Calculated properties

N on O's site near the interface of amorphous Al2O3 on amorphous InGaZn4O7, 5.2 Å into the amorphous Al2O3 from interface 1, at a site bonded to 3 Al by HSE06 (remark: one site in one model; shallow levels aren't counted) => stable charge with the Fermi level at the VBM of amorphous InGaZn4O7 1 e, stable charge with the Fermi level at the CBM of amorphous InGaZn4O7 -1 e
Hf-site Zn near the a-HfO2/a-InGaZn4O7 interface, 1.1 Å into the amorphous HfO2 from interface 2, at a site bonded to 6 O by r²SCAN (remark: one site in one model; shallow levels aren't counted) => stable charge with the Fermi level at the VBM of amorphous InGaZn4O7 0.00 e, stable charge with the Fermi level at the CBM of amorphous InGaZn4O7 -2 e